Within GAM, Zn4SnGe3N8 (P1, no. 1) (remark: doubtful: it includes the strain energy of another functional's geometry) is found to have a formation energy referenced to the Pna21 phases of ZnGeN2 and ZnSnN2 of 12.19 meV/atom.